Calculated properties

Within r2SCAN+D3(BJ), TiNb2WSe8 (Pmm2) is found to have a volume of 21.8 Å3/atom.

Within HSE06, BeAs$_{2}$ (C2/c, monoclinic) (at 16 GPa) is found to have a volume of 16.1 Å3/atom.

Hf3PtSe8 (P-3m1) was studied in r2SCAN+D3(BJ), where its volume equals 24.2 Å3/atom.

Ca$_{3}$MgO$_{12}$ (C2, monoclinic) was studied in SevenNet-l3i5 (machine-learned potential), where its volume equals 12.2 Å3/atom.

As$_{4}$SO$_{7}$ (P$\bar{1}$, triclinic) was studied in r2SCAN+D3(BJ), where its volume equals 16.2 Å3/atom.

Within r²SCAN, CsRbCu$_{2}$F$_{6}$ (I422, tetragonal) (at 2 GPa) is found to have a volume of 14.5 Å3/atom.

Within r²SCAN, Nb$_{8}$Pt (Fmmm, orthorhombic) is found to have a volume of 17.6 Å3/atom.

GeH$_{3}$Cl (chlorogermane) (Cmc2$_{1}$, orthorhombic) was studied in r2SCAN+D3(BJ), where its volume equals 15.9 Å3/atom.

RuPtAl$_{2}$ (Pmmm, orthorhombic) (P4/mmm order with 33% unlike pairs) was studied in r²SCAN, where its volume equals 13.7 Å3/atom.

ReWMo2Se8 (Imm2) was studied in GFN1-xTB (tight binding) (remark: doubtful: it relaxed to a cell whose proportions differ from the given one's by over 8%), where its volume equals 19.3 Å3/atom.

Ca$_{6}$Zn$_{2}$N (Fm$\bar{3}$m, cubic) was studied in r²SCAN, where its volume equals 27.4 Å3/atom.

PbTi$_{2}$SnO$_{6}$ (Fm$\bar{3}$m, cubic) was studied in HSE06, where its volume equals 12.0 Å3/atom.

Within r²SCAN, Sc$_{2}$Cu$_{6}$Ge (C2/m, monoclinic) (+3% uniaxial strain along [100]) is found to have a volume of 14.4 Å3/atom.

Within LDA, BaCaSnBiO$_{6}$ (F$\bar{4}$3m, cubic) (at 3 GPa) is found to have a volume of 14.1 Å3/atom.

ZrBi$_{2}$Sb (Cmc2$_{1}$, orthorhombic) was studied in HSE06, where its volume equals 26.5 Å3/atom.

CaAgO$_{2}$ (P4/mmm, tetragonal) was studied in TPSS, where its volume equals 13.1 Å3/atom.

Co$_{3}$Pt$_{2}$PdNi$_{2}$ (Pmmm, orthorhombic) (+1.2% uniaxial strain along [001]) was studied in PBEsol, where its volume equals 12.3 Å3/atom.

NiCuAl (Imma) (at 1.5 GPa) was studied in LDA, where its volume equals 11.8 Å3/atom.

Pb$_{3}$MgS$_{4}$ (Cmmm, orthorhombic) was studied in PBEsol, where its volume equals 23.7 Å3/atom.

Within PBEsol, MnCo4Te6 (R-3) (remark: not the ground state) is found to have a volume of 18.6 Å3/atom.

Within HSE06, CsSrCO$_{3}$F (P$\bar{6}$m2, hexagonal) (-3% biaxial strain in the (11-20) plane) is found to have a volume of 17.2 Å3/atom.

Within PBEsol, KAgHgS$_{2}$ (P$\bar{1}$, triclinic) is found to have a volume of 26.3 Å3/atom.

Fe$_{4}$NiGa$_{2}$ (R$\bar{3}$m, rhombohedral) (+0.75% biaxial strain in the (0001) plane) was studied in r²SCAN, where its volume equals 12.1 Å3/atom.

Within HSE06, TiTaMoCo (F$\bar{4}$3m, cubic) is found to have a volume of 14.7 Å3/atom.